Simulation summary

Ru (ruthenium) (space group P63/mmc, #194), rhodium atoms randomly occupying ruthenium lattice sites, defect-to-lattice-site ratio 25.0:100, frozen ions, orientationally averaged by r2SCAN + Kubo-Greenwood on PBEsol geometries -> residual (zero-temperature) resistivity 10.1 μΩ·cm, ρ_res/c (c = defect concentration) 0.40 μΩ cm per % of sites